Calculated properties

The (100) surface of Sr3Mg2Zn7 in C2/m (14.0 Å film) was studied in HSEsol, where its calculated band gap equals 0.00 eV.

Neutral Nᵢ in MoCuAl₂ in Cmmm (32-atom host supercell) was studied in r2SCAN-L, where its density of states within about 0.4 eV of the Fermi level equals 0.374 states/eV per atom.